With DFT-PBE, we obtain for As substituting for Si (next to 4 Pd, 2 Pt and 2 Si) in PtPdSi2 in Pmc21 (under +2.4% of biaxial strain in the (010) plane (on the ordered crystal's own axes), 12.5% As) a density of states within about 0.4 eV of the Fermi energy of 0.314 states/eV per atom.
With r2SCAN+SOC, we obtain for a neutral Nb antisite on the vanadium site in Nb2V2CN3 in Imm2 (supercell of 32 atoms) (remark: doubtful) a density of states within about 0.4 eV of the Fermi energy of 0.408 states/eV per atom.
Calculations on dihafnium sulfide (Hf2S) in P63/mmc with DFT-PBE yield a density of states within about 0.4 eV of the Fermi energy of 0.428 states/eV per atom.
Calculations on Sn at the Si position in zirconium cobalt silicide (Zr4Co7Si6) in Im-3m (16.7% Sn doping) with DFT-PBEsol yield a density of states within about 0.4 eV of the Fermi energy of 0.417 states/eV per atom.
Calculations on Si6GeC2Sn3 in Cm with DFT-r2SCAN (remark: doubtful) yield a density of states within about 0.4 eV of the Fermi energy of 0.277 states/eV per atom.
Calculations on AlInB4N6 in Cm with DFT-PBE yield a density of states within about 0.4 eV of the Fermi energy of 0.130 states/eV per atom.
With LAK, we obtain for orthorhombic CoTe2 in Pnnm a density of states within about 0.4 eV of the Fermi energy of 0.287 states/eV per atom, an electron spin polarization in an energy window around E_F of 91.93 % and a highest spin magnetic moment among all atomic sites of 1.344 μB.
With DFT-r2SCAN, we obtain for Ru2CoCuAl8 intermetallic in P4/mmm a density of states within about 0.4 eV of the Fermi energy of 0.318 states/eV per atom, a G_VRH of 74.71 GPa, a VRH Young's modulus of 187.5 GPa and a Γ-point frequency of the computational cell's topmost phonon branch of 458.0 cm-1.
Calculations on Sn at the Sb position (site 4 of 5) in In2Ga4AsSb5 in Pm (20% Sn doping) with DFT (LDA) yield a density of states within about 0.4 eV of the Fermi energy of 0.167 states/eV per atom.
With DFT-PBE, we obtain for a neutral Au monovacancy in PtAu intermetallic in P4/mmm (supercell of 32 atoms) (remark: doubtful) a density of states within about 0.4 eV of the Fermi energy of 0.854 states/eV per atom.
Calculations on a neutral Hf monovacancy (site 3 of 4) in a sheet of Hf6Ta2TeSSe14 (supercell of 24 atoms) with DFT-PBE yield a density of states within about 0.4 eV of the Fermi energy of 0.280 states/eV per atom.
With DFT-PBEsol, we obtain for Cd at the Ga position (next to 1 P and 3 Sb) in Ga2PSb in R3m (12.5% Cd doping) a density of states within about 0.4 eV of the Fermi energy of 0.154 states/eV per atom.
With PW91, we obtain for Ni6As2P in P-6 a density of states within about 0.4 eV of the Fermi energy of 0.600 states/eV per atom and an E_mix (ref. Ni2P and Ni2As, both P-62m) of 3.325 meV/atom.
Calculations on HfNbAl6 intermetallic in C2/m with DFT-PBEsol yield a density of states within about 0.4 eV of the Fermi energy of 0.275 states/eV per atom.
With rev-vdW-DF2, we obtain for 1T-TiSe2 in P-3m1 (under -3.6% of biaxial strain in the (0001) plane) a density of states within about 0.4 eV of the Fermi energy of 0.351 states/eV per atom.
With TPSS, we obtain for P substituting for N (site 1 of 3) in Ti8CN7 in Cmmm (14.3% P) a density of states within about 0.4 eV of the Fermi energy of 0.419 states/eV per atom.
Calculations on O at the C position (next to 6 Ta) in TaNbCN in P3m1 (on 1 of 8 sublattice sites) with DFT-PBEsol yield a density of states within about 0.4 eV of the Fermi energy of 0.385 states/eV per atom.
Calculations on a neutral W monovacancy in NbWSSe3 in P3m1 (supercell of 24 atoms) with DFT-PBEsol yield a density of states within about 0.4 eV of the Fermi energy of 0.673 states/eV per atom.
Calculations on Ge substituting for P in In4NP2Sb in P-4m2 (1 in 8) with DFT-r2SCAN yield a density of states within about 0.4 eV of the Fermi energy of 0.118 states/eV per atom.
With DFT-PBEsol, we obtain for A15 triniobium germanide a density of states within about 0.4 eV of the Fermi energy of 1.091 states/eV per atom.
With DFT-PBE, we obtain for PtPd2 intermetallic in P-3m1 (remark: doubtful) a density of states within about 0.4 eV of the Fermi energy of 1.598 states/eV per atom.
Calculations on Sb at the Re position in MoReS2Te2 in Imm2 (on 1 of 4 sublattice sites) with DFT-PBEsol yield a density of states within about 0.4 eV of the Fermi energy of 0.427 states/eV per atom.
Calculations on Cl substituting for C (site 1 of 2) in W2C in P-31m (1 in 9) with LAK yield a density of states within about 0.4 eV of the Fermi energy of 0.502 states/eV per atom.
Calculations on a neutral Ti monovacancy in Ti3Sn intermetallic in Pm-3m (supercell of 32 atoms) with DFT-r2SCAN yield a density of states within about 0.4 eV of the Fermi energy of 1.353 states/eV per atom.